Crystal  Symmetry  Case  experiment  Method  Result
Ga2SrY  #38  at the lattice parameters of SrCaGa2  -  MS2  D(E) averaged from about 0.2 eV below to about 0.2 eV above E_F 0.721 states/eV per atom; average Fermi velocity 3.456 10⁵ m/s
As3SbY4  #65  -  -  DFT (PBEsol)  D(E) averaged from about 0.2 eV below to about 0.2 eV above E_F 0.127 states/eV per atom; VRH shear modulus G 48.78 GPa; VRH-averaged elastic modulus E 121.0 GPa; Voigt-Reuss-Hill Poisson ratio ν_VRH 0.240; polycrystalline P-wave velocity 4.941 km/s; aggregate shear-wave velocity V_S 2.890 km/s
Ge2PdY  #166  -  -  vdW-DF3-opt1  D(E) averaged from about 0.2 eV below to about 0.2 eV above E_F 0.368 states/eV per atom; average Fermi velocity 5.602 10⁵ m/s
beta-Sn  I41/amd  -1% uniaxial strain along [001]  -  r2SCAN meta-GGA  D(E) averaged from about 0.2 eV below to about 0.2 eV above E_F 0.443 states/eV per atom; average Fermi velocity 13.34 10⁵ m/s; total energy per atom referenced to zero strain 0.608 meV per atom; σ_uniaxial (tensile > 0) -0.673 GPa
Ag3Al5  P4mm  -  -  HISS  D(E) averaged from about 0.2 eV below to about 0.2 eV above E_F 0.233 states/eV per atom
GeNb2Sb2Si  #115  -  -  r2SCAN meta-GGA  D(E) averaged from about 0.2 eV below to about 0.2 eV above E_F 0.182 states/eV per atom; free-carrier plasma energy averaged over all directions 2.302 eV; ab-plane unscreened plasma frequency 2.365 eV; unscreened plasma frequency along c 2.172 eV; bulk resistivity × MFP, directional mean 47.13 10⁻¹⁶ Ω m²; resistivity–mean free path product in the basal plane 42.16 10⁻¹⁶ Ω m²
TiNbMo4  F-43m  -  -  MS1  D(E) averaged from about 0.2 eV below to about 0.2 eV above E_F 0.727 states/eV per atom
D022 VPt3  I4/mmm  -  VPt3 (phase not stated): ordered moment = 1 μB (for V, 1.7 K, atomically ordered)  SCAN+rVV10  D(E) averaged from about 0.2 eV below to about 0.2 eV above E_F 0.759 states/eV per atom; average Fermi velocity 4.005 10⁵ m/s; spin polarization near E_F 31.69 %; largest atomic spin magnetic moment 1.105 Bohr magnetons
HgPd3  #139  -  -  r2SCAN+SOC  D(E) averaged from about 0.2 eV below to about 0.2 eV above E_F 0.688 states/eV per atom; average Fermi velocity 3.432 10⁵ m/s
Nb2Ta3  #12  -  -  r2SCAN meta-GGA  D(E) averaged from about 0.2 eV below to about 0.2 eV above E_F 1.344 states/eV per atom
Ni2Ta  #191  -  -  HISS  D(E) averaged from about 0.2 eV below to about 0.2 eV above E_F 0.742 states/eV per atom; average Fermi velocity 5.650 10⁵ m/s
NbSn2Ta2  #127  -  -  MS-PBEl  D(E) averaged from about 0.2 eV below to about 0.2 eV above E_F 0.622 states/eV per atom
Ru3Zr5  #123  at the lattice parameters of Ti5Ru3  -  r2SCAN meta-GGA  D(E) averaged from about 0.2 eV below to about 0.2 eV above E_F 0.541 states/eV per atom
AgCu  #129  -  -  TM  D(E) averaged from about 0.2 eV below to about 0.2 eV above E_F 0.283 states/eV per atom; average Fermi velocity 10.87 10⁵ m/s
Ge5Si2Sn  #35  -  -  DFT (PBEsol)  D(E) averaged from about 0.2 eV below to about 0.2 eV above E_F 0.030 states/eV per atom
CoNiRh2  #119  -  -  rMS-RPBEl  D(E) averaged from about 0.2 eV below to about 0.2 eV above E_F 1.413 states/eV per atom; average Fermi velocity 2.387 10⁵ m/s; spin polarization near E_F -2.13 %; largest atomic spin magnetic moment 2.015 Bohr magnetons
ZrTiTe4  C2/m  -  -  vdW-DF3-opt1  D(E) averaged from about 0.2 eV below to about 0.2 eV above E_F 0.394 states/eV per atom
AsCa2Cu2P  #187  uniaxial [1-100] strain of +1.6%  -  DFT (PBEsol)  D(E) averaged from about 0.2 eV below to about 0.2 eV above E_F 0.152 states/eV per atom; total energy per atom referenced to zero strain 2.392 meV per atom; σ_uniaxial (tensile > 0) 2.567 GPa
TaRh  P4/mmm  -  -  DFT (PBEsol)  D(E) averaged from about 0.2 eV below to about 0.2 eV above E_F 0.731 states/eV per atom; average Fermi velocity 6.361 10⁵ m/s; VRH shear modulus G 96.55 GPa; VRH-averaged elastic modulus E 257.9 GPa; elastic stiffness c11 425.2 GPa; elastic stiffness c12 150.4 GPa
BaPdGe3  I4mm  -3% uniaxial strain along [110], other dimensions held  -  DFT (PBEsol)  D(E) averaged from about 0.2 eV below to about 0.2 eV above E_F 0.360 states/eV per atom; total energy per atom referenced to zero strain 8.082 meV per atom; σ_uniaxial (tensile > 0) -4.240 GPa
AlAuScZn  #216  -  -  HSE06 hybrid DFT  D(E) averaged from about 0.2 eV below to about 0.2 eV above E_F 0.239 states/eV per atom; average Fermi velocity 10.09 10⁵ m/s; VRH shear modulus G 36.70 GPa; VRH-averaged elastic modulus E 98.81 GPa; elastic stiffness c11 131.2 GPa; elastic stiffness c12 94.84 GPa
Au4Ti  #87  uniaxial [100] strain of +0.75%  -  WC  D(E) averaged from about 0.2 eV below to about 0.2 eV above E_F 0.680 states/eV per atom
PtSc3Zn2  #164  -  -  r2SCAN meta-GGA  D(E) averaged from about 0.2 eV below to about 0.2 eV above E_F 0.609 states/eV per atom; free-carrier plasma energy averaged over all directions 4.098 eV; ab-plane unscreened plasma frequency 4.322 eV; unscreened plasma frequency along c 3.609 eV; bulk resistivity × MFP, directional mean 13.25 10⁻¹⁶ Ω m²; resistivity–mean free path product in the basal plane 12.12 10⁻¹⁶ Ω m²
BLaRh2Ru  #123  at the lattice parameters of ScRuRh2B  -  revTPSS  D(E) averaged from about 0.2 eV below to about 0.2 eV above E_F 0.605 states/eV per atom